Computed values

FrSbCl6 (space group C2/c)
functional: r2SCAN+rVV10
nearest neighbours (Sb–Cl): 2.39 Å
nearest neighbours (Fr–Cl): 3.62 Å

ZrNb<sub>4</sub>Mn<sub>5</sub> (space group P4/mmm, no. 123)
functional: r2SCAN
interband ε2 (0.5 eV): 54
interband ε2 (0.75 eV): 42
interband ε2 (1 eV): 36
interband ε2 (1.25 eV): 36
interband ε2 (1.5 eV): 36
interband ε2 (2 eV): 30

TlAc(SeO3)2 (space group R-3)
functional: r2SCAN shifted to the HSE06 gap
refractive index at 589 nm (across c): 1.97
refractive index at 589 nm (along c): 1.81

PdTcBr<sub>6</sub> (space group C2/m, no. 12)
functional: r2SCAN+rVV10
electron density of states mass: 1.6 m_e
effective density of conduction states at 300 K: 5e+19 per cm³
distance to the next conduction band of its spin: 0.20 eV
hole mass: 2.7 m_e
hole density of states mass: 6.3 m_e
effective density of valence states at 300 K: 4e+20 per cm³

BaPdCuGa<sub>2</sub> (space group P4/nmm, no. 129)
functional: r2SCAN
volume: 21.2 Å³/atom

Ca<sub>2</sub>Pd<sub>3</sub>Ge<sub>2</sub> (space group Pmma, no. 51)
functional: r2SCAN
nearest neighbours (Pd–Ge): 2.52 Å
nearest neighbours (Ca–Pd): 2.92 Å

V6CrMn (space group Amm2)
functional: r2SCAN
resistivity times mean free path along worst axis: 9.89 ×10⁻¹⁶ Ω m²
spin polarisation of current: 37 %

CuCo<sub>2</sub>Fe<sub>3</sub>(PO<sub>4</sub>)<sub>6</sub> (space group R3, no. 146)
functional: r2SCAN+U
electron mass (in the ab plane): 14 m_e
electron mass (along c): 7.4 m_e